When TaNbN2 (space group C2/m) (-0.8% uniaxial strain along [100]) is calculated with CHGNet 0.3.0 (machine-learned potential), the mean atomic volume is 11.0 Å³ per atom.